Calculated properties

A C atom (in C12H31MoN4; bonded to N and 3 C; C-N 1.44 Å, C-C 1.54 Å) of the adsorbed product of the step O-H* + Mo(NtBu)2(NMe2)2 → O-Mo(NtBu)(NHtBu)(NMe2)2* on silanol-terminated SiO$_{2}$ (α-cristobalite, (101) face) with 4.9 single ≡Si–OH sites per nm² (θ = 0.61 nm⁻²) was studied in r²SCAN on r²SCAN+rVV10 geometries (remark: the product may have lower forms), where its net Bader charge of the carbon atom in the ground state equals 0.43 e, its final-state Bader charge of C, including the core-hole charge equals -0.67 e and its Bader electrons gained by the adsorbate upon core-hole creation (overestimates the charge transfer) equals 0.13.